Within PBEsol, a random distribution of zirconium vacancies in zirconium trialuminide (I4/mmm) (D023 structure, 5.8 per 100 lattice sites, or 23% of the Zr sites) is found to have a typical nearest-neighbour Zr–Zr separation of 3.93 Å, a typical shortest Zr–Al distance for each Zr atom of 2.80 Å and a typical nearest-neighbour Al–Al separation of 2.78 Å.
Within PBEsol, randomly placed Zr vacancies in ZrSi2 (Cmcm) (2.9 per 100 lattice sites, or 9% of the Zr sites) is found to have a typical nearest-neighbour Zr–Zr separation of 3.50 Å, a typical shortest Zr–Si distance for each Zr atom of 2.67 Å and a typical nearest-neighbour Si–Si separation of 2.48 Å.